Computed values

At the r²SCAN+SOC level, the Cl$_\text{N}$ defect in rock salt thorium mononitride (1 in 16) shows a density of electronic states g(E) within roughly 0.4 eV on either side of the Fermi level of 0.419 states/eV per atom.

At the LDA level, barium strontium bismuth antimonide (Ba$_{2}$Sr$_{2}$BiSb) [Imm2] shows a density of electronic states g(E) within roughly 0.4 eV on either side of the Fermi level of 0.527 states/eV per atom, a Ba$_{4}$BiSb–Sr$_{4}$BiSb mixing energy (I4mm endmembers as reference) of 17.85 meV atom⁻¹ and a max. Γ phonon freq. (computed cell) of 115.2 cm⁻¹.

According to PBE, the Ti$_\text{Zr}$ defect (site 2 of 2) in hafnium zirconium niobium nitride (Hf$_{2}$Zr$_{2}$NbN$_{5}$) [R3m] (25% Ti) has a density of electronic states g(E) within roughly 0.4 eV on either side of the Fermi level of 0.354 states/eV per atom.

At the r2SCAN level, the v$_\text{Hf}^{0}$ defect in hafnium molybdenum nitride (HfMoN$_{2}$) [P$\bar{6}$m2] (32-atom cell) shows a density of electronic states g(E) within roughly 0.4 eV on either side of the Fermi level of 0.501 states/eV per atom.

According to r2SCAN, the Mg-Y-Ag compound MgYAg [P31m] has a density of electronic states g(E) within roughly 0.4 eV on either side of the Fermi level of 0.798 states/eV per atom.

At the PBEsol level, the v$_\text{N}^{0}$ defect (site 3 of 4) in ordered W$_{0.5}$Mo$_{0.5}$N [P3m1] (32-atom cell) shows a density of electronic states g(E) within roughly 0.4 eV on either side of the Fermi level of 0.412 states/eV per atom.

At the PBEsol level, the v$_\text{C}^{0}$ defect (next to 4 Nb and 2 Ta) in ordered Ta$_{0.5}$Nb$_{0.5}$C [Pmma] (32-atom cell) shows a density of electronic states g(E) within roughly 0.4 eV on either side of the Fermi level of 0.403 states/eV per atom.

According to PBE, the Ru$_\text{Co}$ defect in cobalt nickel silicide (CoNiSi$_{4}$) [P4/mmm] (1 in 4) has a density of electronic states g(E) within roughly 0.4 eV on either side of the Fermi level of 0.238 states/eV per atom.

According to PBE, the B$_\text{C}$ defect (site 2 of 6) in niobium tungsten molybdenum carbide (NbW$_{2}$Mo$_{3}$C$_{6}$) [P3m1] (5.56% B) has a density of electronic states g(E) within roughly 0.4 eV on either side of the Fermi level of 0.338 states/eV per atom.

According to r2SCAN, the v$_\text{Nb}^{0}$ defect in niobium molybdenum telluride (NbMoTe$_{4}$) [P$\bar{6}$m2] (24-atom cell) has a density of electronic states g(E) within roughly 0.4 eV on either side of the Fermi level of 0.340 states/eV per atom.

According to rev-vdW-DF2, vanadium substituting for Zr in ZrWSe$_{2}$Te$_{2}$ [P3m1] (1 in 4) has a density of electronic states g(E) within roughly 0.4 eV on either side of the Fermi level of 0.417 states/eV per atom, a spin polarization near E$_{F}$ of 10.86 %, a net magnetic moment of the simulation cell (spin only) of 2.144 Bohr magnetons and a largest atomic spin magnetic moment of 1.449 Bohr magnetons.

According to r2SCAN, the In$_\text{Ag}$ defect (next to 2 Ag, 2 Cu, 4 Ni and 4 Sn) in Ag-Cu-Ni-Sn compound AgCuNiSn [Pm] (25% In) has a density of electronic states g(E) within roughly 0.4 eV on either side of the Fermi level of 0.396 states/eV per atom.

At the PBE level, a neutral Ta vacancy in rock-salt TaC [Fm-3m] (32-atom cell) shows a density of electronic states g(E) within roughly 0.4 eV on either side of the Fermi level of 0.311 states/eV per atom.

According to LAK, Sc substituting for Lu in LuIn3 [Pm-3m] (1 in 8) (remark: doubtful) has a density of electronic states g(E) within roughly 0.4 eV on either side of the Fermi level of 0.351 states/eV per atom.

At the LDA level, BAlSb$_{2}$ [R3m] shows a density of electronic states g(E) within roughly 0.4 eV on either side of the Fermi level of 0.066 states/eV per atom.

At the PBE level, the Cr$_\text{Fe}$ defect in Fe-Pd compound FePd$_{4}$ [R$\bar{3}$m] (25% Cr) shows a density of electronic states g(E) within roughly 0.4 eV on either side of the Fermi level of 1.285 states/eV per atom, a spin polarization near E$_{F}$ of -3.44 %, a net magnetic moment of the simulation cell (spin only) of 13.26 Bohr magnetons and a largest atomic spin magnetic moment of 3.029 Bohr magnetons.